First-principles data

Task: estimate the r²SCAN result for monoclinic Fe3MnO12Y4 [P21/c, No. 14].
Answer: shear modulus 83 GPa and Young's modulus 217 GPa

Task: estimate the r2SCAN+U result for cubic Cu3Ge2O12Os2 [Pn-3, No. 201].
Answer: shear modulus 122 GPa and Young's modulus 314 GPa

Q: What does r2SCAN+U give for monoclinic Cr14La14O39 [C2, No. 5]?
A: The shear modulus is 85 GPa and the Young's modulus is 219 GPa.

Task: estimate the r2SCAN+rVV10 result for monoclinic Br2O5 [P21/c, No. 14].
Answer: shear modulus 7 GPa and Young's modulus 19 GPa

Q: What does GGA-PBEsol give for rhombohedral CS2V3 [R-3m, No. 166]?
A: The shear modulus is 133 GPa and the Young's modulus is 330 GPa.

Q: What does r²SCAN give for orthorhombic B4ScW [Cmmm, No. 65]?
A: The shear modulus is 191 GPa and the Young's modulus is 451 GPa.

Task: estimate the r2SCAN+rVV10 result for monoclinic Ag2O3Se [P21/c, No. 14].
Answer: shear modulus 9 GPa and Young's modulus 27 GPa

Q: What does r2SCAN+U give for hexagonal F3Fe [P6/mmm, No. 191]?
A: The shear modulus is 44 GPa and the Young's modulus is 114 GPa.

Task: estimate the r²SCAN result for monoclinic Ga2GeO8SiSr [P21/c, No. 14].
Answer: shear modulus 32 GPa and Young's modulus 82 GPa

Task: estimate the r2SCAN+U result for triclinic CuMn2O4 [P-1, No. 2].
Answer: shear modulus 46 GPa and Young's modulus 125 GPa

Task: estimate the r2SCAN+rVV10 result for Rb2HgP [R-3m].
Answer: shear modulus 7 GPa and Young's modulus 20 GPa

Task: estimate the r2SCAN+U result for monoclinic MgMo4O8 [C2, No. 5].
Answer: shear modulus 33 GPa and Young's modulus 90 GPa

Q: What does r²SCAN give for FeCo2Ni [Fm-3m]?
A: The shear modulus is 86 GPa and the Young's modulus is 225 GPa.

Q: What does r2SCAN+U+rVV10 give for orthorhombic Br3Mo [Fddd, No. 70]?
A: The shear modulus is 11 GPa and the Young's modulus is 29 GPa.

Task: estimate the r²SCAN result for Mn3Ga [Pm-3m].
Answer: shear modulus 50 GPa and Young's modulus 121 GPa

Q: What does r2SCAN+U give for KCuNiF6 [Pnma]?
A: The shear modulus is 32 GPa and the Young's modulus is 72 GPa.